DFT results

crystal	symmetry	method	result
ZnIn2SeS3	Cm	PBEsol	mass density 4.613 g/cm3; mean nearest-neighbour (NN) spacing 2.395 angstrom; lattice constant a 7.832 angstrom; lattice parameter b 7.957 angstrom; length of lattice vector c 5.433 angstrom; β (conventional cell) 90.93 °
Ba3EuTi4O10 (barium europium titanium oxide)	I4/mmm	PBEsol	mass density 6.144 g/cm3; mean nearest-neighbour (NN) spacing 2.131 angstrom; lattice constant a 5.560 angstrom; length of lattice vector c 16.01 angstrom; avg. distance from Ba to its 8 NNs 2.793 angstrom; avg. distance from Eu to its 8 NNs 2.796 angstrom
Fe6In2B (iron indium boride)	P-62m	PBEsol	mass density 8.259 g/cm3; mean nearest-neighbour (NN) spacing 2.281 angstrom; lattice constant a 6.748 angstrom; length of lattice vector c 2.934 angstrom; avg. distance from In to its 9 NNs 2.690 angstrom
Ti6Al2PN	C2/m	r2SCAN	mass density 4.202 g/cm3; mean nearest-neighbour (NN) spacing 2.279 angstrom; lattice constant a 10.87 angstrom; lattice parameter b 3.212 angstrom; length of lattice vector c 8.742 angstrom; β (conventional cell) 91.21 °
InGa4AlAs2N4	P1	r2SCAN	mass density 5.829 g/cm3; mean nearest-neighbour (NN) spacing 2.049 angstrom; lattice constant a 5.572 angstrom; lattice parameter b 5.952 angstrom; length of lattice vector c 6.136 angstrom; avg. distance from N to its 4 NNs 2.004 angstrom
YInCu2Sn2S6	C2	r2SCAN	mass density 4.891 g/cm3; mean nearest-neighbour (NN) spacing 2.433 angstrom; lattice constant a 12.61 angstrom; lattice parameter b 3.967 angstrom; length of lattice vector c 10.32 angstrom; β (conventional cell) 90.78 °
YLuO3	Pnma	PBEsol	mass density 7.780 g/cm3; mean nearest-neighbour (NN) spacing 2.185 angstrom; lattice constant a 5.830 angstrom; lattice parameter b 8.228 angstrom; length of lattice vector c 5.551 angstrom; avg. distance from Y to its 8 NNs 2.534 angstrom
In2SbAsSn2S2	Pm	r2SCAN	mass density 5.183 g/cm3; mean nearest-neighbour (NN) spacing 2.669 angstrom; avg. distance from Sb to its 4 NNs 2.881 angstrom; avg. distance from As to its 4 NNs 2.751 angstrom
TaWNb2Co6Al6	I4mm	PBEsol	mass density 8.188 g/cm3; mean nearest-neighbour (NN) spacing 2.533 angstrom; lattice constant a 5.313 angstrom; length of lattice vector c 15.32 angstrom; avg. distance from Ta to its 4 NNs 2.434 angstrom; avg. distance from W to its 4 NNs 2.413 angstrom
ordered SrAs2.5P0.5	Cm	r2SCAN	mass density 4.821 g/cm3; mean nearest-neighbour (NN) spacing 2.563 angstrom; lattice constant a 9.600 angstrom; lattice parameter b 7.665 angstrom; length of lattice vector c 5.906 angstrom; β (conventional cell) 113.0 °
La3PdPtGe4 (lanthanum palladium platinum germanide)	Cm	r2SCAN	mass density 8.004 g/cm3; mean nearest-neighbour (NN) spacing 2.721 angstrom; lattice constant a 11.44 angstrom; lattice parameter b 4.347 angstrom; length of lattice vector c 8.577 angstrom; β (conventional cell) 101.2 °
Cs3RbTl2Cl10 (cesium rubidium thallium chloride)	Pmm2	HSE06	mass density 3.414 g/cm3; mean nearest-neighbour (NN) spacing 2.790 angstrom; lattice constant a 7.888 angstrom; lattice parameter b 7.875 angstrom; length of lattice vector c 9.766 angstrom; avg. distance from Cs to its 10 NNs 3.777 angstrom